{"formula": "atomic H adsorbed on Ru/Si-terminated CsCl-type RuSi(110) precovered with 12.3 Si per nm²", "case": "0.97 nm² of surface per periodic cell", "xc": "optB88-vdW//rev-vdW-DF2", "remark": "the same calculation in rev-vdW-DF2 missed its lab check on clean surfaces", "reaction energy of formation from gaseous H₂ [eV]": -0.26, "ΔE_ads relative to the clean surface (positive = weaker adsorption) [eV]": -0.07}
{"formula": "amorphous mixed oxide of indium, gallium and zinc in the atomic proportions 1:2:1", "case": "In atom (with a share of the trapped electrons; neighbours O at 2.13, 2.16, 2.16 and 2.58 Å; nearest metal Zn at 2.59 Å; 2.55 Å from the defect) at an O vacancy holding one H (charge -1; as H on metal; the missing O was bonded to 1 In, 1 Ga and 1 Zn; nearest metals Ga at 1.8 Å, Zn at 2.1 Å, In at 2.6 Å, Zn at 3.0 Å and Ga at 3.2 Å)", "xc": "r²SCAN", "remark": "such values missed their lab check, which had only other elements; a learned potential made the glass; it may ionize in a larger cell; metals trap two of the electrons, and in HSE06 such forms are almost never as stable as charge +1", "¹¹⁵In C_Q [MHz]": -290, "asymmetry ηQ of the quadrupole coupling tensor": 0.31}
{"formula": "thermal ALD of ZrAl3 on Al-terminated D023-ZrAl3(110) from ZrCl4, then Al(CH3CH(CH2)CH3)3", "case": "doses: 10 Pa for 2 s then 100 Pa for 10 s, with 5 s purges", "xc": "a mean-field microkinetic model on optB88-vdW//rev-vdW-DF2 (worse than guessing on published processes)", "remark": "this model missed its lab check; the cycles deposit an excess of the co-reactant's metal, off the film's composition; the co-reactant alone keeps depositing its own metal", "net per-cycle Al growth at 200 °C [atoms/nm²]": 11000, "net per-cycle Zr growth at 200 °C [atoms/nm²]": 2.4}
{"formula": "amorphous In-Ga oxide (In:Ga = 1:2)", "case": "O atom (neighbours Ga at 1.85 Å (which has 4 O), Ga at 1.89 Å (4 O), Ga at 2.05 Å (5 O); 2.8 Å from the defect) at an O vacancy (charge +2; the missing O was bonded to 1 In and 2 Ga; nearest metals In at 2.1 Å, Ga at 2.2 Å, Ga at 2.4 Å, Ga at 3.0 Å and Ga at 3.7 Å), 1 eV broadening, energy scale calibrated to ZnO's measured peak", "xc": "LAK with a full core hole on r2SCAN geometries", "remark": "not checked against measurements; a learned potential made the glass; includes a lasting rearrangement of the glass", "absolute height of the 1st of 4 peaks in the oxygen K-edge absorption spectrum [Mb]": 1.05, "O K-edge XANES peak height (absolute cross section, 2nd of 4 peaks) [Mb]": 0.58, "maximum cross-section of the 3rd of 4 peaks in the O K-edge absorption spectrum [Mb]": 0.53, "O K-edge XAS peak cross-section (peak 4 of 4) [Mb]": 0.46}
{"formula": "amorphous mixed oxide of indium, gallium and zinc in the atomic proportions 2:1:3", "case": "mean spectrum of 8 random O atoms, non-defective cell, melt-quench realization 5, spectrum broadened by 1 eV, photon energies calibrated using the experimental ZnO peak", "xc": "r2SCAN with a full core hole", "remark": "such values missed their lab check; a learned potential made the glass", "X-ray absorption onset E_onset at the O K edge (0.25 Mb criterion) [eV]": 532.12, "E_centroid (O K-edge XAS, 528–548 eV) [eV]": 538.55, "X-ray energy at which the O K-edge absorption has its only peak [eV]": 534.4}
{"formula": "amorphous InGaZnO₄ with 6.9 OH groups/nm²", "case": "B atom (in BClHO; bonded to O and Cl, and to O of the surface) of the adsorbed product of the step O-BCl2* + H2O → O-BCl(OH)* + HCl (earlier: BCl3 binds at O-H and loses Cl as HCl), at a coverage of 0.86/nm²", "xc": "PBEsol ΔSCF on r2SCAN+rVV10 geometries", "remark": "its lab check passed, but had no case like this; one small patch, and a learned potential made the glass; the surface is metastable, as it has a lower form; the product may have lower forms", "B 1s BE (vs. E_vac of the adsorbate-free surface, one-point calibration to experiment) [eV]": 196.76}
{"formula": "alpha-quartz SiO₂", "sg": "P3₂21", "case": "C(O)–P(Si) center, M_tot = 1 μ_B at q = +2, M_tot = 2 μ_B at q = +1, metastable state at q = +1", "xc": "HISS", "remark": "one charge is never the lowest (negative U); it has rearranged away from the named sites; a lower electronic state was found; the pair isn't bound at some charges; the carrier changes its orbital on the way; one vibration describes it poorly; such barriers missed their lab check, and real ones can be far lower", "activation barrier for capture of an electron at charge +2, Marcus model [eV]": 0.40}
{"formula": "the reaction MoO2I2* + Al* → MoO2I* + AlI* on Mo(111)", "xc": "RPBE//rev-vdW-DF2", "remark": "a bond is so stretched that an adsorbate may be little more than its pieces; the barrier may be far too high, as the path may not begin at the reactant's lowest pose", "E_act vs. separately adsorbed reactants [eV]": 0.97}
{"formula": "initially bare Nb(110), after adsorbing 19.6 F per nm²", "case": "0.92 nm² cell", "xc": "r2SCAN+rVV10", "remark": "a rebuilt layer, which a real surface needn't reach; from a provisional projection", "average ICOHP of the F-Nb bonds for added F coordinated to 3 Nb [eV]": -2.25, "mean BO(F–Nb) by ICOBI, added F bonded to 3 Nb": 0.24}
{"formula": "single-layer α-In₂Se₃-structured Al₂SeTe₂ with atomic planes Se/Al/Te/Al/Te from the bottom up", "case": "the polar form is the one with its fourfold metal below, in a form with sixfold metals and the middle anion off-centre, on its own relaxed lattice", "xc": "r²SCAN", "remark": "not checked against measurements", "energy measured from that of the polar configuration [meV per 5-atom cell]": 114.04}
{"formula": "amorphous mixed oxide of indium, gallium and zinc in the atomic proportions 2:3:1", "case": "O atom (bonded to 2 In, 1 Ga and 1 Zn; 2.69 Å from the defect) at an O vacancy holding one H (charge +1; as H on metal; the missing O was bonded to 3 In and 1 Ga; nearest metals In at 2.3 Å, In at 2.4 Å, Ga at 2.4 Å, In at 2.5 Å and Ga at 2.8 Å)", "xc": "r²SCAN", "remark": "not checked against measurements; a learned potential made the glass; without the cell's charged background, about 0.2 eV higher per unit of positive charge; with the core hole its sign may differ", "initial-state contribution to the O 1s binding energy shift from the average over O atoms in the defect-free film [eV]": -0.42, "initial-state O 1s core-level shift (CLS) from the same atom's binding energy in the pristine structure [eV]": 0.06}
{"formula": "NbAl₃", "sg": "I4/mmm", "case": "point defect Ga(Al), most stable of the symmetry-inequivalent sites, chemical-potential limits from the pure elements or the onset of spontaneous vacancies, other compounds neglected", "xc": "r²SCAN", "remark": "not checked against measurements", "heat of solution of bulk gallium at the Nb-rich limit [eV]": -0.55, "heat of solution of bulk gallium at the Al-rich limit [eV]": 0.09}